DFT results

Al<sub>2</sub>NP [R3m], -1.5% biaxial strain in the (0001) plane by DFT (LDA) (remark: without LO-TO splitting) → highest optical phonon frequency at Γ 653 cm⁻¹
B<sub>2</sub>NP [Pmm2], at 0.5 GPa by DFT (LDA) → computed direct gap E<sub>g</sub>,dir 1.440 eV